Simulation summary

Ru in P63/mmc, Mo-F pair (Mo on Ru's site and F off-centre on a vacant Ru site), 96-site supercell, 3.43 Å apart, on lattice sites 3.79 Å apart, sharing 2 host neighbours, F beside 3 Ru / DFT-r2SCAN (remark: this method missed its lab check on indium's pairs in Cu and Ag; may include binding to the vacancy beside F; the interaction reaches far, so further shells and periodic images may matter) / binding energy of the complex (positive if association is favoured): -0.040 eV
nickel monosilicide (NiSi) in Pnma, No. 62, Ga-O pair (Ga on Si's site and O off-centre on a vacant Ni site), MnP prototype, 96-site cell, pair distance d = 2.03 Å vs 2.31 Å between their ideal sites, no host neighbors in common, O 2-fold coordinated by Si / RPBE on rescaled r2SCAN geometries (remark: not checked against measurements; may include binding to the vacancy beside O) / binding energy of the complex (positive if association is favoured): 0.163 eV
single Sr atom on free-standing monolayer 1H-MoTe2 with a single Mo vacancy / HSE06+rVV10 on r2SCAN+rVV10 geometries (remark: the same calculation in r2SCAN+rVV10 missed its lab check) / −ΔE_ads at the most stable site, relative to the free atom: 4.36 eV / saddle-point energy for permeation relative to the free atom: -2.08 eV / energy relative to an adatom on the pristine sheet at its deepest site: -2.88 eV / energy relative to an adatom on the pristine sheet at the transition state for passing through: -0.59 eV
cobalt (Co) in Fm-3m, No. 225, Cu-O pair (Cu on Co's site and interstitial O), separated by 3.95 Å, 1 host atom adjacent to both, 6 Co around O, 108-site supercell / DFT-r2SCAN (remark: not checked against measurements; r2SCAN overstates cobalt's moment) / binding energy of the complex (positive if association is favoured): -0.005 eV
copper dialuminide (CuAl2) in I4/mcm, No. 140, Ti-N pair (Ti on Al's site and interstitial N), θ structure, 96-site cell, d = 3.99 Å, no host atom neighbouring both, N with 4 Al neighbours / PBEsol on rescaled r2SCAN geometries (remark: not checked against measurements) / binding energy of the complex (positive if association is favoured): -0.245 eV
one Pb atom on free-standing monolayer 1T-HfSe2 with one Se vacancy in the upper face / r2SCAN+rVV10 (remark: this method missed its lab check) / −ΔE_ads at the most stable site, relative to the free atom: 2.90 eV / energy relative to bulk Pb at its deepest site: 0.20 eV / energy relative to an adatom on the pristine sheet at its deepest site: -1.05 eV
molybdenum (Mo) in Im-3m, No. 229, H-S pair (interstitial H and S on Mo's site), periodic simulation cell of 108 sites / DFT-r2SCAN (remark: not checked against measurements) / maximum binding energy among the configurations examined (attraction positive): 0.461 eV
NiAl in Pm-3m, Mn-O pair (Mn on Al's site and O off-centre on a vacant Ni site), CsCl type structure, 108-site supercell, 3.24 Å apart, on lattice sites 2.48 Å apart, sharing 1 host neighbour, O beside 4 Al and 1 Ni / DFT-r2SCAN (remark: not checked against measurements; may include binding to the vacancy beside O) / binding energy of the complex (positive if association is favoured): 0.025 eV
single Bi atom on freestanding monolayer 1H-WS2 with an O_S substitutional defect in the upper face / HSE06+rVV10 on r2SCAN+rVV10 geometries (remark: the same calculation in r2SCAN+rVV10 missed its lab check) / −ΔE_ads at the most stable site, relative to the free atom: 0.43 eV / saddle-point energy for permeation relative to the free atom: 7.83 eV / energy relative to an adatom on the pristine sheet at its deepest site: -0.11 eV / energy relative to an adatom on the pristine sheet at the transition state for passing through: 8.15 eV
one Sc atom on free-standing monolayer 1H-WS2 with a vacancy of one W and all its six S neighbours / r2SCAN+rVV10 (remark: this method missed its lab check; the empty opening is metastable) / −ΔE_ads at the most stable site, relative to the free atom: 7.66 eV / saddle-point energy for permeation relative to the free atom: -7.44 eV / energy relative to bulk Sc at its deepest site: -3.47 eV / energy of the penetration transition state referenced to bulk Sc: -3.25 eV / energy relative to an adatom on the pristine sheet at its deepest site: -5.79 eV / energy relative to an adatom on the pristine sheet at the transition state for passing through: -5.57 eV
one Li atom adsorbed on a freestanding 1H-MoS2 monolayer bearing one upper-surface V_S, at 6% biaxial tension / RPBE on r2SCAN+rVV10 geometries (remark: the same calculation in r2SCAN+rVV10 missed its lab check) / −ΔE_ads at the most stable site, relative to the free atom: 2.87 eV / saddle-point energy for permeation relative to the free atom: -0.39 eV / energy relative to an adatom on the pristine sheet at its deepest site: -0.63 eV / energy relative to an adatom on the pristine sheet at the transition state for passing through: 1.85 eV
one rhenium atom on an unsupported 1T-phase ZrS2 monolayer with one sulfur vacancy on the upper side / rev-vdW-DF2 on r2SCAN+rVV10 geometries (remark: the same calculation in r2SCAN+rVV10 missed its lab check) / −ΔE_ads at the most stable site, relative to the free atom: 5.29 eV / saddle-point energy for permeation relative to the free atom: -3.40 eV / energy relative to an adatom on the pristine sheet at its deepest site: -0.50 eV / energy relative to an adatom on the pristine sheet at the transition state for passing through: 1.38 eV
one sulfur atom on suspended monolayer 1H-WSe2 with a single top-side selenium vacancy / r2SCAN+rVV10 (remark: barely checked against measurements) / energy required to remove the atom from its most stable site to the free-atom state: 6.40 eV / deepest-site energy referenced to an adatom on the defect-free sheet: -4.78 eV
aluminum (Al) in Fm-3m, No. 225, Ru-H pair (Ru on Al's site and interstitial H), separated by 3.34 Å, 3 host atoms adjacent to both, 6 Al around H, 108-site supercell / PBEsol on rescaled r2SCAN geometries (remark: not checked against measurements) / binding energy of the complex (positive if association is favoured): -0.025 eV
one Re atom on free-standing monolayer 1H-MoSe2 with two neighbouring empty Se columns / r2SCAN+rVV10 (remark: this method missed its lab check) / −ΔE_ads at the most stable site, relative to the free atom: 6.12 eV / energy relative to bulk Re at its deepest site: 1.84 eV / energy relative to an adatom on the pristine sheet at its deepest site: -4.80 eV
one Ca atom on free-standing monolayer 1H-WSe2 with one Se vacancy in the upper face / r2SCAN+rVV10 (remark: this method missed its lab check) / −ΔE_ads at the most stable site, relative to the free atom: 3.50 eV / saddle-point energy for permeation relative to the free atom: 2.69 eV / energy relative to bulk Ca at its deepest site: -1.26 eV / energy of the penetration transition state referenced to bulk Ca: 4.93 eV / energy relative to an adatom on the pristine sheet at its deepest site: -2.53 eV / energy relative to an adatom on the pristine sheet at the transition state for passing through: 3.66 eV
one In atom on free-standing monolayer h-BN with a single B vacancy, at 6% biaxial tension / r2SCAN+rVV10 (remark: this method missed its lab check) / −ΔE_ads at the most stable site, relative to the free atom: 7.13 eV / saddle-point energy for permeation relative to the free atom: -7.12 eV / energy relative to bulk In at its deepest site: -4.48 eV / energy of the penetration transition state referenced to bulk In: -4.48 eV / energy relative to an adatom on the pristine sheet at its deepest site: -6.74 eV / energy relative to an adatom on the pristine sheet at the transition state for passing through: -6.74 eV
Cu in Fm-3m, Zr-S pair (Zr on Cu's site and S on Cu's site), 108-site supercell, 3.15 Å apart, on lattice sites 3.57 Å apart, sharing 4 host neighbours / RPBE on rescaled r2SCAN geometries (remark: the same calculation in r2SCAN missed its lab check on indium's pairs in Cu and Ag) / binding energy of the complex (positive if association is favoured): -0.028 eV
single C atom on free-standing graphene, V6 pore, 6 rim C–H terminations (one H per rim atom) / r2SCAN+rVV10 (remark: barely checked against measurements; a lower site may be missing; a lower state that displaces an atom of the sheet isn't counted) / energy required to remove the atom from its most stable site to the free-atom state: 3.62 eV / deepest-site energy referenced to an adatom on the defect-free sheet: -2.62 eV
rhodium (Rh) in Fm-3m, No. 225, Mn-O pair (Mn on Rh's site and interstitial O), periodic simulation cell of 108 sites / PBEsol on rescaled r2SCAN geometries (remark: not checked against measurements) / maximum binding energy among the configurations examined (attraction positive): 0.808 eV
lone Bi atom on a free-standing 1H-MoS2 sheet, one layer thick, with Re substituting for one Mo / rev-vdW-DF2 on r2SCAN+rVV10 geometries (remark: the same calculation in r2SCAN+rVV10 missed its lab check; may not be converged) / −ΔE_ads at the most stable site, relative to the free atom: 0.96 eV / energy relative to an adatom on the pristine sheet at its deepest site: -0.56 eV
one Pt atom adsorbed on a freestanding 1H-MoS2 monolayer bearing one upper-surface V_S, at 4% biaxial tension / rev-vdW-DF2 on r2SCAN+rVV10 geometries (remark: the same calculation in r2SCAN+rVV10 missed its lab check) / −ΔE_ads at the most stable site, relative to the free atom: 6.11 eV / saddle-point energy for permeation relative to the free atom: -2.35 eV / energy relative to an adatom on the pristine sheet at its deepest site: -2.75 eV / energy relative to an adatom on the pristine sheet at the transition state for passing through: 1.02 eV
one hafnium atom on an unsupported 1H-MoSe2 monolayer with two neighbouring columns of selenium removed / rev-vdW-DF2 on r2SCAN+rVV10 geometries (remark: the same calculation in r2SCAN+rVV10 missed its lab check; at its deepest site the atom has taken the place of one Mo, which it pushed off) / −ΔE_ads at the most stable site, relative to the free atom: 6.86 eV / energy relative to an adatom on the pristine sheet at its deepest site: -4.76 eV
one gallium atom on an unsupported, defect-free monolayer of 1T-PtSe2 / r2SCAN+rVV10 (remark: this method missed its lab check; may not be converged; at its deepest site the atom has taken the place of one Pt, which it pushed off) / −ΔE_ads at the most stable site, relative to the free atom: 2.79 eV / energy relative to bulk Ga at its deepest site: 0.24 eV
one rhenium atom on an unsupported, defect-free monolayer of 1T-PtS2 / RPBE on r2SCAN+rVV10 geometries (remark: the same calculation in r2SCAN+rVV10 missed its lab check; may not be converged; at its deepest site the atom has taken the place of one Pt, which it pushed off) / −ΔE_ads at the most stable site, relative to the free atom: 4.32 eV
Hf adatom on a free-standing h-BN monolayer with a 21.8° 5-7 grain boundary with N-N bonds / r2SCAN+rVV10 (remark: this method missed its lab check) / −ΔE_ads at the most stable site, relative to the free atom: 4.70 eV / energy relative to bulk Hf at its deepest site: 1.98 eV / energy relative to an adatom on the pristine sheet at its deepest site: -3.84 eV
one In atom on free-standing pristine monolayer 1H-MoS2, at 6% biaxial tension / rev-vdW-DF2 on r2SCAN+rVV10 geometries (remark: the same calculation in r2SCAN+rVV10 missed its lab check) / −ΔE_ads at the most stable site, relative to the free atom: 2.11 eV / saddle-point energy for permeation relative to the free atom: 1.56 eV
one F atom on free-standing monolayer h-BN with a vacancy cluster of one B and its three nearest neighbours / rev-vdW-DF2 on r2SCAN+rVV10 geometries (remark: barely checked against measurements) / energy required to remove the atom from its most stable site to the free-atom state: 4.14 eV / deepest-site energy with respect to half a F2 molecule: -2.97 eV / deepest-site energy referenced to an adatom on the defect-free sheet: -2.06 eV
one Ta atom on unsupported 1H-MoS2 monolayer with three S columns removed around a single ring / HSE06+rVV10 on r2SCAN+rVV10 geometries (remark: the same calculation in r2SCAN+rVV10 missed its lab check; at its deepest site the atom has taken the place of one Mo, which it pushed off) / −ΔE_ads at the most stable site, relative to the free atom: 8.25 eV / energy relative to an adatom on the pristine sheet at its deepest site: -5.33 eV
one oxygen atom on suspended monolayer 1H-WSe2 with a single top-side selenium vacancy / r2SCAN+rVV10 (remark: barely checked against measurements; a lower site may be missing) / energy required to remove the atom from its most stable site to the free-atom state: 7.40 eV / deepest-site energy with respect to half an O2 molecule: -4.60 eV / deepest-site energy referenced to an adatom on the defect-free sheet: -5.03 eV
one cadmium atom on an unsupported 1T-phase ZrS2 monolayer with one sulfur vacancy on the upper side / r2SCAN+rVV10 (remark: this method missed its lab check) / −ΔE_ads at the most stable site, relative to the free atom: 1.17 eV / saddle-point energy for permeation relative to the free atom: 1.99 eV / energy relative to bulk Cd at its deepest site: 0.15 eV / energy of the penetration transition state referenced to bulk Cd: 3.32 eV / energy relative to an adatom on the pristine sheet at its deepest site: -0.87 eV / energy relative to an adatom on the pristine sheet at the transition state for passing through: 2.29 eV
Y adatom on a free-standing 1H-MoTe2 monolayer containing a single top-layer Te vacancy / RPBE on r2SCAN+rVV10 geometries (remark: the same calculation in r2SCAN+rVV10 missed its lab check) / −ΔE_ads at the most stable site, relative to the free atom: 4.86 eV / energy relative to an adatom on the pristine sheet at its deepest site: -3.54 eV